amorphous HfO2 with 6.7 OH/nm², reaction [C5HF6O2]* + HfCl4 → Cl* + [C5HF6O2]HfCl3* at a full inhibitor layer of hexafluoroacetylacetone (enol) (bound by Hhfac + OH* → C5HO2F6* + H2O; 2.5 per nm²), less one molecule per cell,, surface cell area 1.19 nm², p = 10 Pa
functional: transition-state theory on r2SCAN+rVV10
remark: not checked against measurements; a lower path may exist; from a constrained structure, not a true saddle; in the adsorbed product the ligand only bridges to the surface; one patch of a glass that a learned potential made; the product can fall back, so it assumes a further step that takes 1 s; the reference layer relaxed to a lower form; the top may be a constrained point on the way into the layer; the top of the way in, as none of the reaction's own was located; with estimated vibrations
log10 of the net rate per site in s⁻¹, ignoring competing reactions (150 °C): -7.3
log10 of the net rate per site in s⁻¹, ignoring competing reactions (250 °C): -6.0
log10 of the net rate per site in s⁻¹, ignoring competing reactions (350 °C): -5.5

bare TiN(100), reaction [C4H10O3P]* + Mo(CO)6 → [C4H10O3P]Mo(CO)5* + CO at a full inhibitor layer of butylphosphonic acid (bound by BuPO3H2 → PC4H10O3* + ½ H2; 5.6 per nm²), less one molecule per cell,, 1.78 nm² cell, gas at 10 Pa
functional: transition-state theory on r2SCAN+rVV10
remark: not checked against measurements; from a constrained structure, not a true saddle; its electronic state is in doubt; the final products' energy is unknown; with estimated vibrations
log10 of the net rate per site in s⁻¹, ignoring competing reactions (150 °C): -40.8
log10 of the net rate per site in s⁻¹, ignoring competing reactions (250 °C): -33.4
log10 of the net rate per site in s⁻¹, ignoring competing reactions (350 °C): -28.3